First-principles data

At the r²SCAN level, UOs₃B₂ (space group P6/mmm, No. 191) shows a volume-specific absorption cross-section σ_abs/V of a small sphere in H₂O (400–700 nm) of 11 μm²/μm³ and a volume-specific absorption cross-section σ_abs/V of a small sphere in H₂O (700–1350 nm) of 3.5 μm²/μm³. At the r²SCAN level, Mg₂Pd₂Pt₄B (space group I4/mmm, No. 139) shows a volume-specific absorption cross-section σ_abs/V of a small sphere in H₂O (400–700 nm) of 16 μm²/μm³ and a volume-specific absorption cross-section σ_abs/V of a small sphere in H₂O (700–1350 nm) of 3.8 μm²/μm³. According to r²SCAN, SrCu₃ (space group P6₃/mmc, No. 194) has a volume-specific absorption cross-section σ_abs/V of a small sphere in H₂O (400–700 nm) of 28 μm²/μm³ and a volume-specific absorption cross-section σ_abs/V of a small sphere in H₂O (700–1350 nm) of 6.0 μm²/μm³. At the r²SCAN level, NbNi₄Al (space group C2/m, No. 12) shows a volume-specific absorption cross-section σ_abs/V of a small sphere in H₂O (400–700 nm) of 9.1 μm²/μm³ and a volume-specific absorption cross-section σ_abs/V of a small sphere in H₂O (700–1350 nm) of 6.0 μm²/μm³. According to r²SCAN, Ag₅In₆ (space group C2/m, No. 12) has a volume-specific absorption cross-section σ_abs/V of a small sphere in H₂O (400–700 nm) of 9.0 μm²/μm³ and a volume-specific absorption cross-section σ_abs/V of a small sphere in H₂O (700–1350 nm) of 1.5 μm²/μm³. According to r²SCAN, Sc₂Zn₂Ge₃ (space group C2/m, No. 12) has a volume-specific absorption cross-section σ_abs/V of a small sphere in H₂O (400–700 nm) of 13 μm²/μm³ and a volume-specific absorption cross-section σ_abs/V of a small sphere in H₂O (700–1350 nm) of 4.8 μm²/μm³. At the r²SCAN level, HfNbGa₆ (space group P4/mmm, No. 123) shows a volume-specific absorption cross-section σ_abs/V of a small sphere in H₂O (400–700 nm) of 6.2 μm²/μm³ and a volume-specific absorption cross-section σ_abs/V of a small sphere in H₂O (700–1350 nm) of 3.2 μm²/μm³. At the r²SCAN level, La₂CoP (space group Amm2, No. 38) shows a volume-specific absorption cross-section σ_abs/V of a small sphere in H₂O (400–700 nm) of 18 μm²/μm³ and a volume-specific absorption cross-section σ_abs/V of a small sphere in H₂O (700–1350 nm) of 5.7 μm²/μm³. According to r²SCAN, V₂CrMn₃ (space group P4/mmm, No. 123) has a volume-specific absorption cross-section σ_abs/V of a small sphere in H₂O (400–700 nm) of 11 μm²/μm³ and a volume-specific absorption cross-section σ_abs/V of a small sphere in H₂O (700–1350 nm) of 6.2 μm²/μm³. At the r²SCAN level, Sr2PdAl6 (space group P-3m1) shows a volume-specific absorption cross-section σ_abs/V of a small sphere in H₂O (400–700 nm) of 16 μm²/μm³ and a volume-specific absorption cross-section σ_abs/V of a small sphere in H₂O (700–1350 nm) of 4.5 μm²/μm³. According to r²SCAN, HfPtAl (space group P6̄2m, No. 189) has a volume-specific absorption cross-section σ_abs/V of a small sphere in H₂O (400–700 nm) of 14 μm²/μm³ and a volume-specific absorption cross-section σ_abs/V of a small sphere in H₂O (700–1350 nm) of 5.2 μm²/μm³. At the r²SCAN level, SrNiZrS₃ (space group Cmcm, No. 63) shows a volume-specific absorption cross-section σ_abs/V of a small sphere in H₂O (400–700 nm) of 15 μm²/μm³ and a volume-specific absorption cross-section σ_abs/V of a small sphere in H₂O (700–1350 nm) of 2.8 μm²/μm³. At the r²SCAN level, Pd₃CuAl (space group Cmcm, No. 63) shows a volume-specific absorption cross-section σ_abs/V of a small sphere in H₂O (400–700 nm) of 22 μm²/μm³ and a volume-specific absorption cross-section σ_abs/V of a small sphere in H₂O (700–1350 nm) of 4.8 μm²/μm³. At the r²SCAN level, ScRh2Ga (space group Fm-3m) shows a volume-specific absorption cross-section σ_abs/V of a small sphere in H₂O (400–700 nm) of 15 μm²/μm³ and a volume-specific absorption cross-section σ_abs/V of a small sphere in H₂O (700–1350 nm) of 4.7 μm²/μm³. At the r²SCAN level, Mg₂Zn₃Al₂ (space group C2/m, No. 12) shows a volume-specific absorption cross-section σ_abs/V of a small sphere in H₂O (400–700 nm) of 4.6 μm²/μm³ and a volume-specific absorption cross-section σ_abs/V of a small sphere in H₂O (700–1350 nm) of 1.4 μm²/μm³. At the r²SCAN level, IrPtGe2 (space group Pmc21) shows a volume-specific absorption cross-section σ_abs/V of a small sphere in H₂O (400–700 nm) of 9.6 μm²/μm³ and a volume-specific absorption cross-section σ_abs/V of a small sphere in H₂O (700–1350 nm) of 3.8 μm²/μm³.